First-principles data

We ran r²SCAN on F solute at the Σ5(310)[001] STGB in bcc Mo (most favorable interstitial site, 1 solute per 0.78 nm² of boundary) (remark: this method missed its lab check) and found that its energy of the segregated solute minus that of the solute on a substitutional site in bulk Mo is -2.37 eV.
When Cu at the Mo(001)/TiN(001) coincidence interface (Γ = 1/0.79 atoms/nm², 8:9 interface supercell, twisted by 45°, TiN lattice strained -0.7% and -0.7%) is calculated with r²SCAN (remark: not checked against measurements; an idealized interface, with no sites tried inside the TiN), the segregation energy at the most stable site, relative to a substitutional site in bulk Mo (negative = favorable segregation) is -2.33 eV.